{"formula": "α-cristobalite SiO2(101) with 4.9 single silanols per nm²", "case": "band of the skeletal bend at CH bonded to two C and Mg (mixed with the bend of CH bonded to two C and Mg; the higher in wavenumber of 2 such; 2 modes per cell) at the reacting site after the step O-SiMe3* + MgCp2 → O-Mg(C5H5)* + Si(C5H5)Me3 (earlier: SiMe3(NMe2) binds at O-H and loses NMe2 as HNMe2), 1.6 nm² cell", "xc": "rev-vdW-DF2", "remark": "not checked against measurements; the product may have lower forms", "infrared intensity (per cell, field normal to the surface) [km/mol]": 0.1}